DFT results

| crystal | space group | system | theory | result |
|---|---|---|---|---|
| Na2CoTe2F | No. 164 | - | r²SCAN | dip position in the reflection spectrum 420 nm; reflectance at the dip 23 % |
| Rh5B4 | No. 194 | - | r²SCAN | C_abs/V of a small sphere in water (400–700 nm) 13 μm²/μm³; C_abs/V of a small sphere in water (700–1350 nm) 4.7 μm²/μm³ |
| Na2CoS2 | No. 72 | - | r²SCAN | net magnetic moment μ 0.00 μ_B/atom |
| YPdZn | No. 62 | - | r²SCAN | average QTAIM charge of Y 1.68 e; average QTAIM charge of Pd -1.47 e; average QTAIM charge of Zn -0.22 e |
| Ba6S2I3Br | C2/m | - | r2SCAN+rVV10 | density of states at the Fermi level with spin-orbit coupling 0.48 per eV per atom |
| Ba3Cu2O4F2 | No. 139 | - | r²SCAN | theoretical smallest valence-to-conduction band separation at the same k-point 1.15 eV |
| PdRhO3 | No. 65 | - | r²SCAN | ρ 7.64 g/cm^3 |
| Pd2MnSn | No. 123 | - | r²SCAN | density of states at the Fermi level with spin-orbit coupling 0.39 per eV per atom |
| Cs2GeCl4 | No. 139 | - | r2SCAN+rVV10 | E(VB) − E(VB−1) 2.41 eV |
| KAu2AsS4 | No. 23 | - | r2SCAN+rVV10 | energy above the hull (EAH) 50 meV atom⁻¹; E_coh 3.38 eV per atom; ρ 5.25 g/cm^3; DFT+SOC formation energy -0.377 eV per atom |
| HfMnAs2 | No. 164 | - | r²SCAN | ε″ (interband, 0.5 eV) 50; ε″ (interband, 0.75 eV) 39; ε″ (interband, 1 eV) 34; ε″ (interband, 1.25 eV) 27; ε″ (interband, 1.5 eV) 23; ε″ (interband, 2 eV) 16 |
| Ba4Se2BrCl | No. 10 | - | r2SCAN+rVV10 | plasma energy 3.71 eV; r.m.s. Fermi speed 6.59 ×10⁵ m/s; electrical resistivity times electron MFP 24.7 ×10⁻¹⁶ Ω m²; lowest Drude plasma frequency 3.54 eV; maximum plasma frequency 3.85 eV; figure of merit ρλ along the optimal transport axis 23.1 ×10⁻¹⁶ Ω m² |
| Y2Zr3Zn2 | No. 160 | - | r²SCAN | theoretical energy band gap 0.00 eV |
| USnN | No. 129 | - | r²SCAN | U-projected spin moment magnitude from a calculation with spin-orbit coupling 1.39 μ_B; total spin magnetic moment with spin-orbit coupling 1.72 μB per formula unit |
| Li2YAcTe4 | No. 10 | - | r2SCAN+rVV10 | electron DOS effective mass 0.60 m_e; N_C (300 K) 1.2e+19 cm⁻³; energy separation between the two lowest conduction bands 0.10 eV; effective mass of a hole (m*_h) 0.63 m_e; hole density-of-states effective mass 1.3 m_e; valence band effective density of states N_v at room temperature 3.5e+19 cm⁻³ |
| NaNS2O4F2 | No. 14 | - | HSE06 | theoretical smallest valence-to-conduction band separation at the same k-point 7.64 eV; theoretical E_g^SOC 7.64 eV |
| Ba6Sr2Ag | No. 187 | - | r²SCAN | PDOS(E_F) of barium 5d orbitals per eV per atom of Ba 0.73; PDOS(E_F) of strontium 4d orbitals per eV per atom of Sr 0.65; PDOS(E_F) of silver 4d orbitals per eV per atom of Ag 0.012 |
| C12H24N10O8Zn | No. 2 | - | r2SCAN+rVV10 | cell volume per atom 9.0 Å3/atom |
| Zr6Pt2P | P-62m | - | r²SCAN | ε″ (interband, 3 eV) 12; ε″ (interband, 5 eV) 12 |
| K2BaSn2S4 | No. 12 | - | r2SCAN+rVV10 | E_f -1.23 eV per atom |
| SrMg3 | No. 166 | - | r²SCAN | real part of the dielectric function at 633 nm -12; imaginary part of the dielectric function at 633 nm 11 |
| Ba3SiO5 | P-43m | - | r2SCAN with spin–orbit coupling | energy separation between the VBM and the split-off band 0.025 eV; spin splitting ΔE_VB 0.00 meV; conduction-electron spin splitting 0.00 meV |
| V6RuRh | No. 65 | Ru-99 Mossbauer data | r²SCAN | Ru isomer shift relative to Ru metal 0.25 mm/s; nuclear quadrupole coupling constant of ruthenium 0.79 mm/s; electric field gradient (EFG) V_zz at ruthenium nuclei 10.2 ×10²¹ V/m²; Ru quadrupolar asymmetry parameter η_Q 0.04 |
| Rb3Ag2NiCl8 | No. 164 | - | r2SCAN+U+rVV10 | electric field gradient (EFG) V_zz at silver nuclei -10.9 ×10²¹ V/m²; Ag quadrupolar asymmetry parameter η_Q 0.00; electric field gradient (EFG) V_zz at nickel nuclei 0.27 ×10²¹ V/m²; Ni quadrupolar asymmetry parameter η_Q 0.00; abs(C_Q) for Ni 1.07 MHz; highest Ni NQR frequency 0.536 MHz |